Formula & Space group & Method & Range-separation parameter [Å⁻¹] \\
\hline
CaAl$_{2}$As$_{2}$ & P6$_{3}$/mmc, hexagonal & a fit to the RPA's screening (on r2SCAN's bands) & 1.18 \\
Tl2SnBr2F4 & C2/m & a fit to the RPA's screening (on r2SCAN's bands) & 1.23 \\
Cs2TeSe2 & Cmc21 & a fit to the RPA's screening (on r2SCAN's bands) & 1.12 \\
Ge$_{2}$P$_{2}$S$_{6}$ & C2/m, monoclinic & a fit to the RPA's screening (on r2SCAN's bands) & 1.23 \\
ordered NaBr$_{0.2}$Cl$_{0.8}$ & R$\bar{3}$m, rhombohedral & a fit to the RPA's screening (on r2SCAN's bands) & 1.23 \\
Na$_{2}$SnO$_{2}$ & C2/c, monoclinic & a fit to the RPA's screening (on r2SCAN's bands) & 1.18 \\
Ca$_{3}$Bi$_{2}$ & P$\bar{3}$m1, trigonal & a fit to the RPA's screening (on r2SCAN's bands) & 1.10 \\
K$_{2}$PdTe$_{2}$ & Immm, orthorhombic & a fit to the RPA's screening (on r2SCAN's bands) & 1.10 \\
Sn$_{2}$TeI$_{2}$ & R$\bar{3}$m, rhombohedral & a fit to the RPA's screening (on r2SCAN's bands) & 1.12 \\
TlInSe$_{2}$ & I4/mcm, tetragonal & a fit to the RPA's screening (on r2SCAN's bands) & 1.21 \\
Cs$_{2}$Hg$_{3}$Se$_{4}$ & Ibam, orthorhombic & a fit to the RPA's screening (on r2SCAN's bands) & 1.18 \\
SrLa$_{4}$Ti$_{4}$O$_{15}$ & P3c1, trigonal & a fit to the RPA's screening (on r2SCAN's bands) & 1.43 \\
BiSI & Pmmn & a fit to the RPA's screening (on r2SCAN's bands) & 1.11 \\
rhombohedral KNaTeO3 & #161 & a fit to the RPA's screening (on r2SCAN's bands) & 1.32 \\
ZnBr$_{3}$Cl & P2$_{1}$/m, monoclinic & a fit to the RPA's screening (on r2SCAN's bands) & 1.20 \\
defect chalcopyrite CdGa$_{2}$Te$_{4}$ & - & a fit to the RPA's screening (on r2SCAN's bands) & 1.15 \\
Ca$_{2}$AsCl & R$\bar{3}$m, rhombohedral & a fit to the RPA's screening (on r2SCAN's bands) & 1.21 \\
Hg$_{3}$SbS$_{4}$Cl & P6$_{3}$mc, hexagonal & a fit to the RPA's screening (on r2SCAN's bands) & 1.24 \\
ordered Hg$_{0.5}$Cd$_{0.5}$P$_{2}$ & Pc, monoclinic & a fit to the RPA's screening (on r2SCAN's bands) & 1.22 \\
K$_{2}$PbH$_{2}$S$_{3}$ & P1, triclinic & a fit to the RPA's screening (on r2SCAN's bands) & 1.17 \\
RbHgGeF$_{6}$ & P$\bar{1}$, triclinic & a fit to the RPA's screening (on r2SCAN's bands) & 1.28 \\
AlF3 & Fd-3m & a fit to the RPA's screening (on r2SCAN's bands) & 1.43 \\
ThCdAsN & P4/nmm, tetragonal & a fit to the RPA's screening (on r2SCAN's bands) & 1.32 \\
SrAlSiH & P3m1, trigonal & a fit to the RPA's screening (on r2SCAN's bands) & 1.19 \\
Hg$_{3}$In$_{2}$Se$_{5}$I$_{2}$ & P1, triclinic & a fit to the RPA's screening (on r2SCAN's bands) & 1.16 \\
tetragonal perovskite PbTiO$_{3}$ & - & a fit to the RPA's screening (on r2SCAN's bands) & 1.37 \\
Zn$_{3}$SbBr$_{3}$ & Pm, monoclinic & a fit to the RPA's screening (on r2SCAN's bands) & 1.13 \\
LiInSnTe$_{4}$ & I$\bar{4}$, tetragonal & a fit to the RPA's screening (on r2SCAN's bands) & 1.11 \\
GeNF & Pca2$_{1}$, orthorhombic & a fit to the RPA's screening (on r2SCAN's bands) & 1.37 \\
Na$_{2}$Li$_{2}$CaP$_{2}$ & R$\bar{3}$m, rhombohedral & a fit to the RPA's screening (on r2SCAN's bands) & 1.13 \\
zinc-blende BeSe & - & a fit to the RPA's screening (on r2SCAN's bands) & 1.27 \\
ZnGaSiAs3 & Cm & a fit to the RPA's screening (on r2SCAN's bands) & 1.21 \\